Calculated properties

At the rev-vdW-DF2//r2SCAN+rVV10 level, the etch step HF(g) → F (on 1 Ga) + H (on 1 O) (HF splitting its H-F bond, starting over Ga and O) on amorphous InGaZnO4 surface with an OH density of 6.9 nm⁻² (cell area 1.16 nm²) (remark: not checked against measurements; one patch of a glass that a learned potential made; other bonds change too; the surface is metastable, as it has a lower form) shows a ΔE_rxn for the same dissociation from isolated reactants to the lowest-energy product located (not necessarily the bonding shown in the equation) of -1.50 eV.

According to r²SCAN, an O atom (bonded to 2 In and 2 Zn; 2.91 Å from the defect) at an O vacancy holding one H (charge -1; as H on metal; the missing O was bonded to 3 In; nearest metals In at 1.5 Å, In at 2.2 Å, Ga at 2.5 Å, In at 2.7 Å and In at 3.5 Å) in amorphous In-Ga-Zn oxide (In:Ga:Zn = 3:1:2) (remark: such values missed their lab check; a learned potential made the glass; it may ionize in a larger cell; metals trap two of the electrons, and in HSE06 such forms are almost never as stable as charge +1; includes a lasting rearrangement of the glass) has a NQCC C_Q for ¹⁷O of -2.11 MHz and an asymmetry parameter η of the electric field gradient tensor of 0.12.

According to scalar-relativistic ωB97M-V, a two-atom system of uncharged P and Mo in free space (state: lowest found, energy reference: free atoms) (remark: not checked against measurements) has a pair interaction energy at an interatomic distance of 1.1 Å of 67.73 eV, a pair interaction energy at an interatomic distance of 1.2 Å of 42.34 eV, a pair interaction energy at an interatomic distance of 1.3 Å of 26.22 eV, a pair interaction energy at an interatomic distance of 1.4 Å of 15.31 eV, a pair interaction energy at an interatomic distance of 1.5 Å of 8.134 eV and a pair interaction energy at an interatomic distance of 1.6 Å of 3.450 eV.

At the PBEsol level, cleavage along a (0001) plane doped with Ti at Co sites in cobalt metal (Co) (P6_3/mmc) (Ti in the uncleaved crystal, Ti areal density 4.78 nm⁻², i.e. 1 per 4 primitive 2D cells, uncharged cell, interlayer spacing 1.98 Å at the cut) shows a Bader charge on Ti of 1.22 e, a minimum Ti-Co distance of 2.457 Å, a local magnetic moment on Ti of 0.48 μ_B and a sheet-normal dilatation of 0.10 Å.